According to r2SCAN+SOC, a TaRe(100) slab (No. 65) (slab thickness = 11.0 Å) has a mean density of states in a window of roughly ±0.2 eV centred on EF of 0.744 states/eV per atom. According to DFT (PBEsol), cadmium tin diphosphide (CdSnP2) (No. 156) has an atomic volume of 25.2 Å³ per atom. At the PET-OMat-S+D3(BJ) (machine-learned potential) level, a sheet of 3R-molybdenum(IV) selenide (layer count 1) shows a cleavage energy of 0.54 J m-2. According to DFT (PBE), a beta-tin-type indium monoantimonide(100) slab (No. 119) (slab thickness = 14.5 Å) has a vacuum work function of 4.13 eV. Measurements on InSb (zinc blende, F-43m) find a work function of 4.77 eV.